| Crystal | Space group | Functional | net magnetic moment μ [Bohr magnetons per atom] |
|---|---|---|---|
| La2RuAlO6 (lanthanum ruthenium aluminum oxide) | Fm-3m, no. 225 | LDA | 0.00 |